| formula | symmetry | system | functional | remark | result |
|---|---|---|---|---|---|
| monoclinic ordered GaP0.125As0.75Sb0.125 | Pm | selenium replacing arsenic (Se_As) (site 6 of 6), on 1 of 12 sublattice sites | HSE06 hybrid DFT | - | calculated occupied-unoccupied gap 0.000 eV |
| monoclinic BaLaAgS3 | P21/m | - | BLYP | - | hole conductivity effective mass (directional harmonic mean) 0.733 m₀ |
| BaAg2SiSe2Te2 | C2 | (100) surface, 11.0 Å film | HSE06 hybrid DFT | - | average nearest-neighbour interatomic distance 2.575 Å; film thickness (nucleus to nucleus) 10.85 Å; minimum atomic pair distance r_min 2.264 Å |
| tetragonal CaRhN | P4/mmm | - | WC | - | density of states within about 0.4 eV of the Fermi energy 0.423 states/eV per atom |
| K2NiF4-type Ca2SiO4 | I4/mmm | - | HSE12 | - | calculated largest E_g near the Fermi energy 6.682 eV; calculated occupied-unoccupied gap 6.682 eV |
| rhombohedral MgAg3Ga3 | R-3 | - | GGA-PBEsol | without LO-TO splitting | highest Γ-point phonon frequency 274 cm^-1 |
| Ta3WMn2 | - | (101)-oriented slab, ~12 Å slab cut parallel to {310} of the cubic parent structure, with Co occupying the outermost Mn sites | HSE06 hybrid DFT | doubtful: a missing or small moment may come from starting with too little spin, or none | work function 4.2 eV |
| trigonal Mg6PtAg2(10-10) | P-3m1 | slab thickness = 12.2 Å | HSE06 hybrid DFT | doubtful: it includes the strain energy of another functional's geometry | surface energy 0.9 J m-2 |
| monoclinic Ta2Nb9(001) | C2/m | slab thickness = 12.4 Å | r2SCAN meta-GGA | - | surface energy 2.7 J m-2 |
| trigonal CrMoCN | P-3m1 | - | PET-OMat-S (machine-learned potential) | - | G_VRH 251.0 GPa; Young's modulus (Voigt–Reuss–Hill average) 611.4 GPa; elastic modulus C11 616.5 GPa; elastic modulus C12 191.4 GPa; elastic modulus C13 201.2 GPa; elastic modulus C33 866.2 GPa |
| orthorhombic Cr5Co(100) | Cmmm | slab thickness = 5.9 Å | GGA-PBEsol | doubtful | average nearest-neighbour interatomic distance 2.393 Å; film thickness (nucleus to nucleus) 3.964 Å; minimum atomic pair distance r_min 2.359 Å |
| orthorhombic Ba2Au3Si | Pmm2 | zinc replacing gold (Zn_Au) (next to 2 Si), on 1 of 12 sublattice sites | HSE06 hybrid DFT | - | density of states within about 0.4 eV of the Fermi energy 0.440 states/eV per atom |
| monoclinic Sr2Pd3ZnAlGa3 | Cm | - | r2SCAN+SOC | - | density of states within about 0.4 eV of the Fermi energy 0.490 states/eV per atom |
| NbAu2 | P6/mmm | Li substituting for Au, 1 in 18 | r2SCAN meta-GGA | - | density of states within about 0.4 eV of the Fermi energy 0.351 states/eV per atom |
| cubic potassium hexachloromanganate(IV) (K2MnCl6) | Fm-3m | selenium replacing chlorine (Se_Cl), on 1 of 24 sublattice sites | PBEsol+DMFT | - | largest screened d-shell local moment in the paramagnetic phase 3.249 μ_B; largest instantaneous d-shell magnetic moment 3.461 μ_B |
| AuCuSi | F-43m | - | SevenNet-0 (machine-learned potential) | - | mean atomic volume 16 Å3/atom |
| hexagonal Hf2Mo3Si | P63/mmc | zirconium replacing hafnium (Zr_Hf), with 25% zirconium | BEEF-vdW | - | density of states within about 0.4 eV of the Fermi energy 0.725 states/eV per atom |
| tetragonal RaPo3 | P4/mbm | - | HSE06 hybrid DFT | - | a-axis lattice constant 8.409 Å; c-axis lattice parameter 4.467 Å; crystal density 8.967 g/cm3; average nearest-neighbour interatomic distance 3.338 Å; minimum atomic pair distance r_min 3.190 Å |
| tetragonal CoAg3Zn4(110) | P4/mmm | slab thickness = 8.0 Å | MACE-MPA-0 (machine-learned potential) | - | surface energy 1.0 J m-2 |
| stannite Cu2HgGeS4 | - | bismuth replacing sulfur (Bi_S), on 1 of 16 sublattice sites | PBEsol+D3 | doubtful: it includes the strain energy of another functional's geometry | energy of substitution 2.1 eV |
| monoclinic ordered Sc0.125In0.875N | C2/m | neutral lithium interstitial (Li_i), 32 atoms/cell | HSE06 hybrid DFT | - | calculated largest E_g near the Fermi energy 1.240 eV; calculated occupied-unoccupied gap 0.000 eV |
| trigonal Ag4CuIn(11-20) | P3m1 | slab thickness = 4.4 Å | GGA-PBEsol | - | surface energy 1.0 J m-2 |
| monoclinic NbWMo(100) | C2/m | slab thickness = 7.8 Å | HSE06 hybrid DFT | - | calculated bandgap 0.0 eV |
| hexagonal TiPdGe(11-20) | P63mc | slab thickness = 4.2 Å | GGA-PBEsol | - | density of states within about 0.2 eV of the Fermi energy 0.900 states/eV per atom |
| hexagonal Ca2PtAl3 | P63/mmc | neutral boron interstitial (B_i), 36-atom simulation cell, with respect to the elemental phases | DFT-LDA | doubtful: it includes the strain energy of another functional's geometry | E_f 1.6 eV |
| CaCo2BP | I4mm | (100) surface, 7.2 Å film | HSE12s | - | density of states within about 0.2 eV of the Fermi energy 0.341 states/eV per atom |
| orthorhombic TaNiB(001) | Cmcm | slab thickness = 4.6 Å | SG4 | doubtful | density of states within about 0.2 eV of the Fermi energy 0.867 states/eV per atom |
| pyrite-type GeN2 | Pa-3 | As substituting for N, 1 in 16 | GGA-PBEsol | - | energy of substitution 4.4 eV |
| tetragonal Mg6IrZn | I4/mmm | - | DFT-LDA | - | density of states within about 0.4 eV of the Fermi energy 0.318 states/eV per atom; G_VRH 30.23 GPa; Young's modulus (Voigt–Reuss–Hill average) 77.68 GPa; elastic modulus C11 123.8 GPa; elastic modulus C12 19.27 GPa; elastic modulus C13 52.24 GPa |
| monoclinic BaYCuSe3(010) | P21/m | slab thickness = 6.1 Å | GGA-PBEsol | - | electron affinity 3.4 eV |
| epsilon-indium(II) selenide | P-6m2 | rhodium replacing indium (Rh_In) (site 2 of 2), on 1 of 16 sublattice sites | r2SCAN+D3(BJ) | doubtful | energy of substitution 2.4 eV |
| orthorhombic LaNiO3 | Imma | neutral lithium interstitial (Li_i), 40 atoms/cell | r2SCAN meta-GGA | - | density of states within about 0.4 eV of the Fermi energy 0.116 states/eV per atom; spin polarisation of the electronic states near the Fermi level 94.68 %; total spin magnetic moment of the cell 9 μ_B; maximum local spin moment 1.156 μ_B |